Calculated properties

According to HSE06+D3(BJ), Ti2NbS3Te3 [P3m1, trigonal] (remark: doubtful: it includes the strain energy of another functional's geometry) has a formation energy of -1.03 eV per atom.
At the AM05 level, Ag3Ni [P4/mmm, tetragonal] (remark: doubtful: it includes the strain energy of another functional's geometry) shows a formation energy of 0.14 eV per atom.
According to DFT-r2SCAN, Mg4Pt2GaSn [P-6m2, hexagonal] has a formation energy of -0.65 eV per atom.
According to DFT (LDA), KAg3F6 [Cmmm] has a formation energy of -1.61 eV per atom.
At the DFT-r2SCAN level, Mg4HfTiO8 [P-1, triclinic] shows a formation energy of -3.21 eV per atom.
At the DFT-HSE06 level, Ge8Bi2AsP3 [Pm, monoclinic] (remark: doubtful: it includes the strain energy of another functional's geometry) shows a formation energy of 0.25 eV per atom.
At the mBEEF level, CaSc2Pt3 [P4/mmm, tetragonal] (remark: doubtful: it includes the strain energy of another functional's geometry) shows a formation energy of -1.21 eV per atom.
According to DFT (LDA), Sc3SnO2 [P63/mmc, hexagonal] has a formation energy of -2.58 eV per atom.